| compound | symmetry | theory | remark | result |
|---|---|---|---|---|
| MgRh3Zn2 | P4/mmm | DFT-r2SCAN | - | ⟨V_Bader⟩(Mg) 5.0 Å3; ⟨V_Bader⟩(Rh) 18.8 Å3; ⟨V_Bader⟩(Zn) 10.7 Å3 |
| CaYIrPd | F-43m | DFT-r2SCAN | - | bare Drude plasma energy 2.26 eV; lowest bulk plasmon energy 10.65 eV; localised surface plasmon Q factor (−ε1/ε2) for 633 nm light 0.72; opaque-surface solar absorptance α_sol 35 %; daylight transmittance of a 10 nm film 35 %; average interband contribution to Im(ε) in the 800–2500 nm range 55 |
| Fr2H2Po | C2/c | r2SCAN+rVV10 shifted to the HSE06 gap | - | direct-transition absorption onset at α = 1 × 10⁴ cm⁻¹ 3.07 eV; theoretical energy difference ΔE (absorption onset minus band gap) 0.42 eV; direct-transition absorption onset at α = 10 × 10⁴ cm⁻¹ 3.17 eV; direct absorption coefficient at 589 nm 0.00 per μm; ideal solar cell efficiency for a 0.5 μm thick absorber with direct absorption only 3.6 % |
| Na2CdSnS4 | I-4 | r2SCAN+rVV10 | - | ⟨V_Bader⟩(Na) 10.5 Å3; ⟨V_Bader⟩(Cd) 20.5 Å3; ⟨V_Bader⟩(Sn) 18.4 Å3; ⟨V_Bader⟩(S) 36.8 Å3 |
| RhGaSn | F-43m | DFT-r2SCAN | - | E_f -0.41 eV atom⁻¹ |
| KCdGeBr5 | C2/c | r2SCAN+rVV10 shifted to the HSE06 gap | - | direct-transition absorption onset at α = 1 × 10⁴ cm⁻¹ 3.14 eV; theoretical energy difference ΔE (absorption onset minus band gap) 0.18 eV; direct-transition absorption onset at α = 10 × 10⁴ cm⁻¹ 3.32 eV; direct absorption coefficient at 589 nm 0.00 per μm; ideal solar cell efficiency for a 0.5 μm thick absorber with direct absorption only 2.9 % |
| SrCrNpO6 | P-31c | DFT-r2SCAN | - | energy above the convex hull 91 meV/atom; E_coh 5.81 eV atom⁻¹; ρ 6.02 g/cm³; formation energy with SOC -2.872 eV atom⁻¹ |
| pyrochlore Ho2Ti2O7 | - | DFT-HSE06 | 4f levels left out | theoretical band-gap energy 4.48 eV |